B2GP-PLYP-D3(BJ)//ωB97X-D3(BJ) run on gas-phase dissociative electron attachment e⁻ + InMe2(NEt2) → InMe2 + NEt2⁻ (remark: not checked against measurements) finished: thermochemical threshold at 0 K = 2.05 eV
B2GP-PLYP-D3(BJ)//ωB97X-D3(BJ) run on gas-phase ion-pair formation e⁻ + Ta(NtBu)(OH)3 → Ta(NtBu)(OH)2⁺ + OH⁻ + e⁻ (remark: not checked against measurements) finished: thermochemical threshold at 0 K = 10.50 eV